DFT results

Within r2SCAN, monoclinic BaCu2S4Sn (C2, no. 5) is found to have a 44 component of the elastic stiffness tensor in Voigt notation of 18.3 GPa, a 55 component of the elastic stiffness tensor in Voigt notation of 12.3 GPa, a 66 component of the elastic stiffness tensor in Voigt notation of 26.4 GPa, a 15 component of the elastic stiffness tensor in Voigt notation of -1.6 GPa, a 25 component of the elastic stiffness tensor in Voigt notation of -4.5 GPa and a 35 component of the elastic stiffness tensor in Voigt notation of -0.2 GPa.